Simulation summary

Mg2Cd2S3Te (R3m), I substituting for Te, 1 in 4
functional: r2SCAN+D3(BJ)
remark: doubtful: it includes the strain energy of another functional's geometry
substitution energy: 0.67 eV

(100) NbPd₂ surface (I4/mmm), 5.0 Å thick film
functional: HSE06
work function: 4.24 eV

Sc₃In₃Al₂N₈ (P3m1), neutral In vacancy (V_In), supercell of 32 atoms
functional: PBEsol
remark: doubtful
calculated widest gap near the Fermi level: 0.735 eV

Ca₂PdPtIn (C2)
functional: HSE06
calculated band gap: 0.00 eV

Hf₂SnSe₆ (C2/m), neutral Se self-interstitial (Seᵢ), 27-atom supercell, elemental reference states
functional: optB88-vdW
formation energy: 1.19 eV

Ti₃GeO₈ (P2), neutral O vacancy (V_O) (site 3 of 4), supercell of 24 atoms
functional: r2SCAN
calculated widest gap near the Fermi level: 1.983 eV
calculated gap between filled and empty levels: 1.983 eV

(001) Na₅InO₄ surface (Pmmn), 10.9 Å thick film
functional: r2SCAN
ionization energy: 4.54 eV

(100) SrAgIn₂Sn surface (I4mm), 4.6 Å thick film
functional: r2SCAN
surface energy: 0.67 J/m²